Calculated properties

r²SCAN predicts that a neutral calcium vacancy defect (VCa) in ordered Sr0.5Ca0.5Ga2 (space group F-43m) (48-atom cell, μi = μi(pure element)) (remark: doubtful) has a formation energy E_f of 1.5 eV.
PBEsol gives a neutral He interstitial in MnZrO3 (space group R3c) (40-atom cell, from the pure elements) a formation energy E_f of 1.0 eV.
r²SCAN predicts that a neutral scandium vacancy defect (VSc) (site 3 of 6) in Sc3MgN (space group P1) (30-atom cell, μi = μi(pure element)) has a formation energy E_f of 1.7 eV.
r²SCAN gives a neutral magnesium self-interstitial (Mg_{i}) in Bi2Zr6Mg (space group P31m) (27-atom cell, μi = μi(pure element)) a formation energy E_f of 3.1 eV.